Simulation summary

| crystal | space group | case | method | remark | result |
|---|---|---|---|---|---|
| tetragonal BLaNiRh2 | P4/mmm | - | MACE-MPA-0 (machine-learned potential) | - | bulk modulus 140 GPa |
| MnP-type PW | - | +4.5% equibiaxial strain in (001), other strain components zero | r2SCAN | without LO-TO splitting | highest zone-center phonon frequency 380 cm⁻¹ |
| Zr4CN3 | R-3m | - | PBEsol | - | density of states within about 0.2 eV of the Fermi level 0.299 states/eV per atom |
| rhombohedral As2B5Bi2Sb | R3m | biaxially strained by +2% in the (0001) plane | r2SCAN | - | energy relative to the unstrained cell 10.70 meV/atom; mean in-plane stress, positive in tension 4.758 GPa |
| tetragonal SeSi2TeZr2 | P4mm | - | PBEsol | - | volume 19.6 Å³ per atom |
| rhombohedral Bi3InSe6 | R3m | - | r2SCAN+D3(BJ) | - | lattice constant a 4.094 Å; lattice constant c 57.98 Å; density 7.194 g/cm³; mean distance to the nearest neighbour 2.841 Å |
| tetragonal CsHgKSe2 | I-4m2 | - | r2SCAN0 | - | calculated band gap 1.67 eV |
| tetragonal Lu6O2Pb3 | I4/mmm | - | LDA | - | lowest optical phonon at the zone centre (negative if imaginary) 36.14 cm⁻¹ |
| rhombohedral CdF6Pb | R-3 | - | r2SCAN+rVV10 | - | volume 14.8 Å³ per atom |
| rhombohedral Bi3InS6 | R3m | - | r2SCAN+D3(BJ) | - | volume 25.1 Å³ per atom |
| InSiS3 | C2/m | - | rVV10 | - | lattice constant a 11.85 Å; lattice constant b 3.571 Å; lattice constant c 10.88 Å; density 3.468 g/cm³; mean distance to the nearest neighbour 2.234 Å; β of the conventional cell 96.17 ° |
| rhombohedral GeSSc2Te3 | R3m | biaxially strained by -0.5% in the (0001) plane | r2SCAN | - | density of states within about 0.2 eV of the Fermi level 0.241 states/eV per atom |
| TlSnBr3 | R-3 | - | r2SCAN0 | - | calculated band gap 3.93 eV |
| tetragonal Cu8NiPt | P4/m | biaxially strained by -0.8% in the (001) plane | PET-MAD-S 1.6 (machine-learned potential) | - | energy relative to the unstrained cell 0.837 meV/atom; mean in-plane stress, positive in tension -1.466 GPa |
| orthorhombic Ga5Hf2Zn | Cmmm | - | HSE06 | - | lowest optical phonon at the zone centre (negative if imaginary) 21.45 cm⁻¹ |
| tetragonal Ge2TiV2W | P4mm | - | PET-MAD-S 1.6 (machine-learned potential) | - | formation energy -0.36 eV per atom |